DFT results

r2SCAN meta-GGA predicts that As-site C in CuAu-I ordered GaInAs₂ (P4̄m2) (In and Ga in alternate (001) planes (the real alloy is mostly random), charge -1, C2v symmetry, local vibrational mode: the highest of 3) has a harmonic vibrational frequency of 553 1/cm, a harmonic vibrational frequency (64-site supercell, single k-point) of 563 1/cm and a harmonic vibrational wavenumber after ¹²C → ¹³C isotopic substitution of the defect's C of 533 1/cm.

RPBE at r²SCAN's lattice gives a defect pair of a H interstitial and the N self-interstitial in wurtzite aluminum nitride (P6₃mc) (charge 0, C1 symmetry, local vibrational mode: the 2nd highest of 4, a bend or wag of H across its bond to N) a harmonic vibrational frequency of 1449 1/cm.